Computed values

1. scandium(III) selenide (Sc$_{2}$Se$_{3}$) (R-3c, No. 167): GGA-PBEsol V/N 23.5 Å^3/atom
2. SrCaNI (P6$_{3}$mc, No. 186): r²SCAN+D4 m$_{h}$* (harmonic average over directions) 5.853 m₀